r2SCAN predicts that V2TaNbO8 (space group C222) has a N(E) within ~0.4 eV of EF of 0.323 states/eV per atom, a spin polarisation in the vicinity of the Fermi level of 91.70 %, a largest local magnetic moment (spin contribution) of 1.848 μ_B and an energy relative to the composition-weighted average of VNbO4 and VTaO4 in their I-4m2 forms of 1.266 meV per atom.
r2SCAN+rVV10 gives the neutral V_O defect (site 1 of 4) in Re3MoO12 (space group P4/mmm) (32 atoms per supercell) a N(E) within ~0.4 eV of EF of 0.275 states/eV per atom.
r2SCAN predicts that Ga2SbBi (space group R3m) has a N(E) within ~0.4 eV of EF of 0.047 states/eV per atom.
PBEsol gives C15 TaV2 a N(E) within ~0.4 eV of EF of 1.320 states/eV per atom.